Q: What does PBEsol give for Be2TaScGa2 in P-3m1 (at 4 GPa) (remark: doubtful)?
A: The a is 3.946 angstrom, the lattice parameter c is 6.128 angstrom and the average distance from the Ga site to its 3 nearest neighbors is 2.283 angstrom.